Computed values

| Crystal | Space group | System | Theory | Remark | Result |
|---|---|---|---|---|---|
| Hf4N3 | C2/m | (001) biaxial strain, ε_∥ = -3%, ε_⊥ = 0 | HSE06 hybrid DFT | - | density of states within about 0.2 eV of the Fermi level 0.283 states/eV per atom; energy relative to the unstrained cell 43.62 meV/atom; mean in-plane stress, positive in tension -18.95 GPa |
| C8H10N2 | P21/c | at 2 GPa | HSE06+D3(BJ) | - | theoretical smallest direct gap 7.459 eV; hole mass (harmonic mean over directions) 1.422 m_e |
| Hf5Os4Co | P4/mmm | (001) biaxial strain, ε_∥ = +3%, ε_⊥ = 0 | HSE06 hybrid DFT | - | theoretical band gap 0.0 eV |
| EuMg2Au2 | I4/mmm | - | MACE-MPA-0 (machine-learned potential) | - | shear modulus (Hill average) 17.01 GPa; Young's modulus (Hill average) 45.92 GPa; elastic constant C11 60.51 GPa; elastic constant C12 47.79 GPa; elastic constant C13 41.39 GPa; elastic constant C33 78.03 GPa |
| Au6Sn5 | C2/c | - | r2SCAN meta-GGA | - | density of states within about 0.4 eV of the Fermi level 0.367 states/eV per atom |
| In4Sb2Se9 | Cm | lattice parameters set to Bi4Sb2Se9 values | r²SCAN+rVV10 | - | theoretical smallest direct gap 0.761 eV |
| NiPO4 | I4_1md | - | PBEsol+DMFT | - | theoretical band gap 0.0 eV |
| Ta3Cr3C2N4 | P3m1 | - | HSE06 hybrid DFT | - | theoretical band gap 0.0 eV |
| indium β-alumina (InAl11O17) | - | - | HSE06 hybrid DFT | - | theoretical smallest direct gap 4.829 eV |
| C4H6 | C2/m | -2.25% biaxial strain in the (001) plane, other dimensions held | HISS | - | theoretical smallest direct gap 6.778 eV |
| PbGeSi4N8 | I-4 | - | GFN1-xTB (tight binding) | - | volume 12 Å³/atom |
| Fr3RbCu4 | Pmmm | (001) biaxial strain, ε_∥ = +1%, ε_⊥ = 0 | vdW-DF2 | doubtful: the gap is so narrow that the bands may be crossed or inverted | theoretical band gap 0.1 eV |
| Cu2ZnCdGa2S6 | P1 | biaxial ε_∥ = +2.4%, (001) plane | DFT-LDA | - | electron effective mass 0.11 m_e |
| Ge4Si3C | R3m | biaxial ε_∥ = +1.5%, (11-20) plane | PET-OMat-S (machine-learned potential) | - | volume 20 Å³/atom |
| MoPt3 | Pm-3m | biaxial ε_∥ = -1.5%, (001) plane | HSE06 hybrid DFT | - | density of states within about 0.2 eV of the Fermi level 0.519 states/eV per atom; spin polarisation near the Fermi level 73.15 %; largest spin moment on one atom 1.870 μB |
| SrP | Fm-3m | - | DFT-LDA | doubtful: it includes the strain energy of another functional's geometry | formation energy -0.7 eV/atom |